Compound	Space group	System	Functional	Remark	Result
CoVP2 (11-20)	P63/mmc	4.9 Å thick layer	MACE-MPA-0 (machine-learned potential)	-	surface energy σ 1.8 J/m²
VAu4 (110)	I4/m	4.6 Å thick layer	DFT-PBEsol	doubtful: it includes the strain energy of another functional's geometry	surface energy σ 1.6 J/m²
ordered Mg0.5Cd0.5SiAs2	I-4	-	PET-MAD-S 1.6 (machine-learned potential)	-	aggregate shear-wave velocity VS 2.743 km s⁻¹; Debye temperature (elastic) 316.6 K
Hf3SSe5	P3m1	neutral V(Hf) center (site 3 of 3), calculated in a cell of 63 atoms	PBE+D3(BJ)	doubtful: the moment doesn't fit the electron count, so bands are partly filled on this k-mesh	net spin magnetization integrated over the cell 0.655 μB; largest on-site spin moment 0.063 μB
indium(II) telluride	R3m	2D sheet, 1 layer thick	r²SCAN+D3(BJ)	-	VBM depth below vacuum 5.7 eV
KO3Br (11-20)	R3m	12.1 Å thick layer	DFT-PBE	-	conduction band minimum below the vacuum level 2.2 eV
In4As3N	P-43m	-	PET-MAD-S 1.6 (machine-learned potential)	-	energy of mixing ΔE_mix (reference states: InN and InAs, both in space group F-43m) 120.8 meV/atom
MoSSe	P63mc	2D sheet, 3 layers thick	optB88-vdW	doubtful: the gap is so narrow that the bands may be inverted	average electron effective mass 0.70 m_0